crystal, symmetry, case, theory, remark, result
orthorhombic MnCoNi2, "Pmmm, orthorhombic", -4.5% [001] uniaxial strain, LDA, -, electronic density of states near the Fermi level (within about 0.4 eV) 1.420 states/eV per atom; max. atomic spin moment m_s 2.601 Bohr magnetons
ZrTaSi4, P2, -, LAK, -, electronic density of states near the Fermi level (within about 0.4 eV) 0.228 states/eV per atom
trigonal In6N5P, "P3m1, trigonal", +0.8% equibiaxial strain in (0001), PBEsol, -, "electronic density of states near the Fermi level (within about 0.4 eV) 0.067 states/eV per atom; E(ε) − E(0) 1.271 meV/atom; average in-plane normal stress (+ tensile, − compressive) 1.652 GPa"
PdNi, Imma, -, LDA, -, electronic density of states near the Fermi level (within about 0.4 eV) 1.526 states/eV per atom; electron spin polarization in an energy window around E_F -55.30 %; max. atomic spin moment m_s 0.837 Bohr magnetons
tetragonal Mg3PdCu8, "P-4m2, tetragonal", applied [100]–[001] shear of +4.5%, PBEsol, -, electronic density of states near the Fermi level (within about 0.4 eV) 0.355 states/eV per atom; stress in shear 2.553 GPa
monoclinic W3ZrO8, "P2/m, monoclinic", -, r²SCAN, -, electronic density of states near the Fermi level (within about 0.4 eV) 0.370 states/eV per atom
trigonal TaMo3SeTe7, "P3m1, trigonal", -, PBEsol, doubtful, electronic density of states near the Fermi level (within about 0.4 eV) 0.281 states/eV per atom
monoclinic ordered PdSe1.5S0.5, "P2_1, monoclinic", -, LDA, doubtful, electronic density of states near the Fermi level (within about 0.4 eV) 0.242 states/eV per atom
monoclinic ordered W0.25Mo0.75Se0.25Te1.75, "Pm, monoclinic", -, r2SCAN+rVV10, -, electronic density of states near the Fermi level (within about 0.4 eV) 0.264 states/eV per atom
orthorhombic La4FeCuO8, "Cmmm, orthorhombic", +1.6% equibiaxial strain in (010), PBEsol, doubtful, electronic density of states near the Fermi level (within about 0.4 eV) 0.099 states/eV per atom; electron spin polarization in an energy window around E_F -18.83 %
CoNi3Si8, C2/m, -, PBEsol, -, electronic density of states near the Fermi level (within about 0.4 eV) 0.193 states/eV per atom
monoclinic ordered TaMoSe0.5Te3.5, "Pm, monoclinic", +2.25% equibiaxial strain in (001), r2SCAN+rVV10, -, "electronic density of states near the Fermi level (within about 0.4 eV) 0.431 states/eV per atom; E(ε) − E(0) 10.32 meV/atom; average in-plane normal stress (+ tensile, − compressive) 3.020 GPa"